Calculated properties

TiMnCuBe₃ (R3m) (double counting: fixed, kelvin: 600) was studied in PBEsol+DMFT at 600 K with a fixed double counting, where its magnetic ions' share of the states at the poorer edge of the gap by DMFT, taken as 0 if there is no gap or a wide band sets it equals 0.0 %.
trivanadium tetrasulfide (P6₃/m) (double counting: fixed, kelvin: 600) was studied in PBEsol+DMFT at 600 K with a fixed double counting, where its magnetic ions' share of the states at the poorer edge of the gap by DMFT, taken as 0 if there is no gap or a wide band sets it equals 0.0 %.
Ti₃Co₅B₂ (P4/mbm) was studied in PBEsol+DMFT at 600 K with a fixed double counting, where its magnetic ions' share of the states at the poorer edge of the gap by DMFT, taken as 0 if there is no gap or a wide band sets it equals 0.0 %.
Within PBEsol+DMFT at 1200 K, Y₂FeSnO₇ (C2/m) (double counting: following, kelvin: 1200) is found to have a magnetic ions' share of the states at the poorer edge of the gap by DMFT, taken as 0 if there is no gap or a wide band sets it of 4 %.
Within PBEsol+DMFT at 600 K with a fixed double counting, LaNi4Cu (P6/mmm) (double counting: fixed, kelvin: 600) is found to have a magnetic ions' share of the states at the poorer edge of the gap by DMFT, taken as 0 if there is no gap or a wide band sets it of 0.0 %.
galaxite (manganese aluminate) (double counting: following, kelvin: 600) was studied in PBEsol+DMFT at 600 K with no U on the anions, where its magnetic ions' share of the states at the poorer edge of the gap by DMFT, taken as 0 if there is no gap or a wide band sets it equals 0.0 %.
Ba₃MnN₃ (P6₃/m) (double counting: fixed, kelvin: 600) was studied in PBEsol+DMFT at 600 K with a fixed double counting, where its magnetic ions' share of the states at the poorer edge of the gap by DMFT, taken as 0 if there is no gap or a wide band sets it equals 0.0 %.
Co2Ni2PdZn5 (P4/mmm) (double counting: fixed, kelvin: 600) was studied in PBEsol+DMFT at 600 K with a fixed double counting, where its magnetic ions' share of the states at the poorer edge of the gap by DMFT, taken as 0 if there is no gap or a wide band sets it equals 0.0 %.